First-principles data

Co2NiAl (P4/mmm), -1% uniaxial strain along [110]
functional: HSE03
calculated electronic band gap: 0.0 eV

half-Heusler LuPtBi (F-43m)
functional: LDA
average DOS within approximately ±0.2 eV of the Fermi level: 0.051 states/eV per atom